We ran DFT-PBEsol on a He interstitial defect ($\mathrm{He_{i}}$) in orthorhombic NaZrTi$_4$NbSi$_{10}$As$_2$ (Amm2) (remark: with one Na atom pushed out of its site) and found that its binding energy of one added He atom is -0.44 eV and its volume that one added He atom takes up is 4.2 Å³. We ran DFT-r2SCAN on a He interstitial defect ($\mathrm{He_{i}}$) in cubic CoAl$_2$ (Fd$\bar{3}$m) and found that its binding energy of one added He atom is -2.71 eV, its volume that one added He atom takes up is 7.9 Å³ and its change of the cell's net moment with one He atom added is 0.00 μB.